Simulation summary

Calculations on fcc RhH with DFT-r2SCAN (remark: metallic, and in good metals electrons carry most of the heat) yield a ratio of bulk to shear moduli (K/G) of 2.67, a P-wave velocity V$_P$ of 5.84 km s⁻¹, a transverse sound velocity of 2.92 km s⁻¹, a mean sound velocity v$_m$ of 3.27 km s⁻¹, a Θ$_D$ of 485 K and a minimal lattice thermal conductivity (k$_{min}$) of 1.6 W/m·K.

Calculations on Y4NiRh3 (space group Pmmm) with DFT-r2SCAN (remark: metallic, and in good metals electrons carry most of the heat) yield a ratio of bulk to shear moduli (K/G) of 3.02, a P-wave velocity V$_P$ of 4.54 km s⁻¹, a transverse sound velocity of 2.18 km s⁻¹, a mean sound velocity v$_m$ of 2.45 km s⁻¹, a Θ$_D$ of 269 K and a minimal lattice thermal conductivity (k$_{min}$) of 0.68 W/m·K.

Calculations on C$_{12}$H$_{15}$NO (space group P2$_1$) with r2SCAN+rVV10 yield a ratio of bulk to shear moduli (K/G) of 2.15, a P-wave velocity V$_P$ of 3.79 km s⁻¹, a transverse sound velocity of 2.03 km s⁻¹, a mean sound velocity v$_m$ of 2.27 km s⁻¹, a Θ$_D$ of 333 K and a minimal lattice thermal conductivity (k$_{min}$) of 1.1 W/m·K.

With DFT-r2SCAN, we obtain for Zn$_5$Sr$_2$Ge$_3$ (space group P4mm) (remark: metallic, and in good metals electrons carry most of the heat) a ratio of bulk to shear moduli (K/G) of 1.56, a P-wave velocity V$_P$ of 4.47 km s⁻¹, a transverse sound velocity of 2.63 km s⁻¹, a mean sound velocity v$_m$ of 2.91 km s⁻¹, a Θ$_D$ of 320 K and a minimal lattice thermal conductivity (k$_{min}$) of 0.74 W/m·K.

With DFT-r2SCAN, we obtain for Y2ScGa2 (space group P4/mbm) (remark: metallic, and in good metals electrons carry most of the heat) a ratio of bulk to shear moduli (K/G) of 1.39, a P-wave velocity V$_P$ of 5.28 km s⁻¹, a transverse sound velocity of 3.20 km s⁻¹, a mean sound velocity v$_m$ of 3.54 km s⁻¹, a Θ$_D$ of 366 K and a minimal lattice thermal conductivity (k$_{min}$) of 0.79 W/m·K.

Calculations on Au$_2$MgCa$_2$ (space group P4/mbm) with DFT-r2SCAN (remark: metallic, and in good metals electrons carry most of the heat) yield a ratio of bulk to shear moduli (K/G) of 2.56, a P-wave velocity V$_P$ of 3.44 km s⁻¹, a transverse sound velocity of 1.75 km s⁻¹, a mean sound velocity v$_m$ of 1.96 km s⁻¹, a Θ$_D$ of 201 K and a minimal lattice thermal conductivity (k$_{min}$) of 0.46 W/m·K.

Calculations on Y5Mg (space group P4/mmm) with DFT-r2SCAN (remark: metallic, and in good metals electrons carry most of the heat) yield a ratio of bulk to shear moduli (K/G) of 1.55, a P-wave velocity V$_P$ of 4.28 km s⁻¹, a transverse sound velocity of 2.52 km s⁻¹, a mean sound velocity v$_m$ of 2.79 km s⁻¹, a Θ$_D$ of 263 K and a minimal lattice thermal conductivity (k$_{min}$) of 0.52 W/m·K.

Calculations on Ga$_4$Mn$_3$ (space group C2/m) with DFT-r2SCAN (remark: metallic, and in good metals electrons carry most of the heat) yield a ratio of bulk to shear moduli (K/G) of 2.01, a P-wave velocity V$_P$ of 4.37 km s⁻¹, a transverse sound velocity of 2.39 km s⁻¹, a mean sound velocity v$_m$ of 2.66 km s⁻¹, a Θ$_D$ of 318 K and a minimal lattice thermal conductivity (k$_{min}$) of 0.82 W/m·K.

Calculations on Ir$_3$RuY$_2$P$_4$ (space group P-4m2) with DFT-r2SCAN (remark: metallic, and in good metals electrons carry most of the heat) yield a ratio of bulk to shear moduli (K/G) of 2.48, a P-wave velocity V$_P$ of 5.48 km s⁻¹, a transverse sound velocity of 2.80 km s⁻¹, a mean sound velocity v$_m$ of 3.14 km s⁻¹, a Θ$_D$ of 371 K and a minimal lattice thermal conductivity (k$_{min}$) of 0.97 W/m·K.

Calculations on PrRh₂Ge₂ (space group I4/mmm) with DFT-r2SCAN (remark: metallic, and in good metals electrons carry most of the heat) yield a ratio of bulk to shear moduli (K/G) of 1.84, a P-wave velocity V$_P$ of 5.03 km s⁻¹, a transverse sound velocity of 2.83 km s⁻¹, a mean sound velocity v$_m$ of 3.15 km s⁻¹, a Θ$_D$ of 356 K and a minimal lattice thermal conductivity (k$_{min}$) of 0.86 W/m·K.

With r2SCAN+rVV10, we obtain for InYS$_3$ (space group P2$_1$/m) a ratio of bulk to shear moduli (K/G) of 2.50, a P-wave velocity V$_P$ of 4.07 km s⁻¹, a transverse sound velocity of 2.08 km s⁻¹, a mean sound velocity v$_m$ of 2.33 km s⁻¹, a Θ$_D$ of 230 K and a minimal lattice thermal conductivity (k$_{min}$) of 0.50 W/m·K.

Calculations on AlInZnS$_4$ (space group I-4) with DFT-r2SCAN yield a ratio of bulk to shear moduli (K/G) of 1.81, a P-wave velocity V$_P$ of 4.72 km s⁻¹, a transverse sound velocity of 2.66 km s⁻¹, a mean sound velocity v$_m$ of 2.96 km s⁻¹, a Θ$_D$ of 311 K and a minimal lattice thermal conductivity (k$_{min}$) of 0.70 W/m·K.